TiSn2S6 (space group P-3m1), +2.4% biaxial strain in the (0001) plane by PBE+D3(BJ) -> strain energy 10.95 meV per atom, ⟨σ$_{∥}$⟩ (tension positive) 3.415 GPa
In$_{3}$GaPSb$_{3}$ (space group Pmm2), (001) biaxial strain, ε = +0.75% by PBEsol -> strain energy 0.746 meV per atom, ⟨σ$_{∥}$⟩ (tension positive) 0.514 GPa
Sn$_{2}$Si$_{2}$Ge$_{3}$C (space group Cm), +3% equibiaxial strain in (100), other strain components zero by PET-OMat-S (machine-learned potential) -> strain energy 17.29 meV per atom, ⟨σ$_{∥}$⟩ (tension positive) 3.893 GPa
TaO$_{2}$F (space group P4$_{2}$/mmc), +3% equibiaxial strain in (001), other strain components zero by PET-OMat-S (machine-learned potential) -> strain energy 36.72 meV per atom, ⟨σ$_{∥}$⟩ (tension positive) 11.81 GPa
ordered In$_{0.8}$Ga$_{0.2}$P (space group Cm), (010) biaxial strain, ε = -1.5% by PET-OMat-S+D3(BJ) (machine-learned potential) -> strain energy 4.386 meV per atom, ⟨σ$_{∥}$⟩ (tension positive) -1.985 GPa
VNiCu (space group Imm2), uniaxial [001] strain of +1.5% by vdW-DF-cx (remark: doubtful: it includes the strain energy of another functional's geometry) -> strain energy 1.885 meV per atom
SnGeSi2O8 (space group Pmmm), +0.8% uniaxial strain along [010] by MACE-MPA-0+D3(BJ) (machine-learned potential) -> strain energy 0.871 meV per atom, uniaxial stress (tension positive) 3.631 GPa
Ga$_{5}$AlN$_{6}$ (space group P31m), (0001) biaxial strain, ε = -0.75% by GFN1-xTB (tight binding) -> strain energy 0.966 meV per atom, ⟨σ$_{∥}$⟩ (tension positive) -1.633 GPa
alpha-quartz SiO2 (space group P3221), +2.4% biaxial strain in the (0001) plane, other dimensions held by r²SCAN -> strain energy 3.057 meV per atom, ⟨σ$_{∥}$⟩ (tension positive) 1.970 GPa
CsCl-type CsAu (space group Pm$\bar{3}$m), uniaxial [001] strain of -1.2% by PBE+D4 -> strain energy 0.309 meV per atom, uniaxial stress (tension positive) -0.205 GPa
FeGa$_{3}$ (space group P4$_{2}$/mnm), (001) biaxial strain, ε = -1.5% by PET-MAD-S 1.6+D3(BJ) (machine-learned potential) -> strain energy 3.691 meV per atom, ⟨σ$_{∥}$⟩ (tension positive) -2.596 GPa
w-BN, ε = +3% along [11$\bar{2}$0], all other strain components zero by MACE-MPA-0 (machine-learned potential) -> strain energy 13.02 meV per atom, uniaxial stress (tension positive) 23.00 GPa
MgTiO$_{3}$ (space group C2/m), (001) biaxial strain, ε = +3% by MACE-MPA-0+D3(BJ) (machine-learned potential) -> strain energy 15.03 meV per atom, ⟨σ$_{∥}$⟩ (tension positive) 6.853 GPa
Zr$_{3}$Nb$_{3}$SnSb (space group R3), +2.25% [1$\bar{1}$00]/[0001] shear strain by PET-OMat-S (machine-learned potential) -> strain energy 1.323 meV per atom, σ$_{shear}$ 0.946 GPa
ScTaH$_{2}$ (space group Pmmm), (001) biaxial strain, ε = +0.75% by PET-OMat-S (machine-learned potential) -> strain energy 0.635 meV per atom, ⟨σ$_{∥}$⟩ (tension positive) 1.180 GPa
Chevrel-phase LiMo6Se8 (space group R-3), -4.5% biaxial strain in the (0001) plane by PET-MAD-S 1.6 (machine-learned potential) -> strain energy 15.44 meV per atom, ⟨σ$_{∥}$⟩ (tension positive) -2.752 GPa
AlMoCo$_{6}$ (space group P$\bar{6}$m2), (11$\bar{2}$0) biaxial strain, ε = -1.6% by EAM (force field) -> strain energy 2.409 meV per atom, ⟨σ$_{∥}$⟩ (tension positive) -1.812 GPa
CdZn$_{3}$S$_{2}$Se$_{2}$ (space group P3m1), (0001) biaxial strain, ε = -3.6% by SevenNet-l3i5 (machine-learned potential) -> strain energy 20.37 meV per atom, ⟨σ$_{∥}$⟩ (tension positive) -4.073 GPa
WMo$_{3}$S$_{5}$Se$_{3}$ (space group Cm), (100) biaxial strain, ε = +1.5% by GFN1-xTB (tight binding) -> strain energy 4.589 meV per atom, ⟨σ$_{∥}$⟩ (tension positive) 2.625 GPa
ordered In$_{0.5}$Sc$_{0.5}$N (space group P3m1), ε = +2% along [1$\bar{1}$00], all other strain components zero by MACE-MPA-0+D3(BJ) (machine-learned potential) -> strain energy 3.524 meV per atom, uniaxial stress (tension positive) 3.763 GPa
TaSi$_{2}$C$_{3}$ (space group P3m1), uniaxial [0001] strain of +1.5% by PET-OMAD-S (machine-learned potential) -> strain energy 2.986 meV per atom, uniaxial stress (tension positive) 5.503 GPa
Pb$_{2}$CGe (space group P$\bar{4}$m2), +1.5% [001]/[100] shear strain by PET-OMat-S (machine-learned potential) -> strain energy 0.493 meV per atom, σ$_{shear}$ 0.354 GPa
Nb2O5 (space group Pmm2), -1.6% biaxial strain in the (010) plane by PET-OMat-S (machine-learned potential) -> strain energy 8.752 meV per atom, ⟨σ$_{∥}$⟩ (tension positive) -6.919 GPa
Hf$_{4}$CN$_{2}$ (space group Cmme), +1.6% equibiaxial strain in (001), other strain components zero by SevenNet-0 (machine-learned potential) -> strain energy 9.775 meV per atom, ⟨σ$_{∥}$⟩ (tension positive) 6.824 GPa
RbW$_{2}$O$_{6}$ (space group Fd$\bar{3}$m), +1.6% equibiaxial strain in (001), other strain components zero by LDA (remark: doubtful) -> strain energy 5.970 meV per atom
3C-AlN, (001) biaxial strain, ε = -1.6% by r²SCAN -> strain energy 5.231 meV per atom, ⟨σ$_{∥}$⟩ (tension positive) -5.145 GPa
CdI2-type HfSe$_{2}$, -4.5% equibiaxial strain in (0001), other strain components zero by optB86b-vdW -> strain energy 47.42 meV per atom, ⟨σ$_{∥}$⟩ (tension positive) -7.107 GPa
Y2ScAlN4 (space group R3m), +4.5% shear strain between [1-100] and [11-20] by PBEsol -> strain energy 8.036 meV per atom, σ$_{shear}$ 4.779 GPa
Pb$_{2}$ZrTiO$_{6}$ (space group Pmm2), (001) biaxial strain, ε = +1.5% by SevenNet-0 (machine-learned potential) (remark: doubtful: the cells may differ in a second way, such as a distortion that only some of them made, so their differences needn't come from the stated change) -> strain energy 0.833 meV per atom
Fe$_{2}$Co$_{2}$PdNi$_{3}$ (space group Pmm2), (001) biaxial strain, ε = +2% by EAM (force field) -> strain energy 3.031 meV per atom, ⟨σ$_{∥}$⟩ (tension positive) 1.769 GPa
cuprite Cu$_{2}$O, +2.25% [001]/[110] shear strain by PBE -> strain energy 0.166 meV per atom, σ$_{shear}$ 0.166 GPa
CoCO$_{3}$ (space group R$\bar{3}$c), ε = +3% along [0001], all other strain components zero by CHGNet 0.3.0 (machine-learned potential) -> strain energy 1.363 meV per atom, uniaxial stress (tension positive) 1.809 GPa